First-principles data

Task: estimate the r²SCAN+U result for Fe3W(PO4)6 in R3.
Answer: O 2p orbital occupancy per atom 5.0 and O 2p-band center vs. E_F (occupied states) -3.03 eV

Task: estimate the DFT (r2SCAN) result for Zr4V4Ni3Ru in Amm2.
Answer: Ru 4d orbital occupancy per atom 7.3 and Ru 4d-band center vs. E_F (occupied states) -2.89 eV

Q: What does DFT (r2SCAN) give for FrY3F10 in Fm-3m?
A: The Y 4d orbital occupancy per atom is 0.9, the occupied Y 4d band centre relative to the VBM is -2.33 eV, the F 2p orbital occupancy per atom is 5.6 and the occupied F 2p band centre relative to the VBM is -1.49 eV.

Task: estimate the DFT (r2SCAN) result for SrNiSn3 in Cmmm.
Answer: Ni 3d orbital occupancy per atom 9.0, Ni 3d-band center vs. E_F (occupied states) -1.78 eV, Sn 5s orbital occupancy per atom 1.5, Sn 5s-band center vs. E_F (occupied states) -7.42 eV, Sn 5p orbital occupancy per atom 2.9 and Sn 5p-band center vs. E_F (occupied states) -2.66 eV

Q: What does DFT (r2SCAN) give for CaNiCuGa2 in I-4m2?
A: The Ga 4p orbital occupancy per atom is 2.7 and the Ga 4p-band center vs. E_F (occupied states) is -2.67 eV.

Q: What does DFT (r2SCAN) give for YZr2 in Cmcm?
A: The Y 4d orbital occupancy per atom is 2.2, the Y 4d-band center vs. E_F (occupied states) is -1.09 eV, the Zr 4d orbital occupancy per atom is 3.0 and the Zr 4d-band center vs. E_F (occupied states) is -1.22 eV.

Q: What does r²SCAN+U+rVV10 give for In2CrTiF8 in P-1?
A: The Ti 3d orbital occupancy per atom is 1.9, the occupied Ti 3d band centre relative to the VBM is -3.54 eV, the F 2p orbital occupancy per atom is 5.6 and the occupied F 2p band centre relative to the VBM is -5.72 eV.

Q: What does DFT (r2SCAN) give for Mg6AuAl2 in P-62m?
A: The Au 5d orbital occupancy per atom is 9.8, the Au 5d-band center vs. E_F (occupied states) is -5.39 eV, the Al 3p orbital occupancy per atom is 3.4 and the Al 3p-band center vs. E_F (occupied states) is -2.60 eV.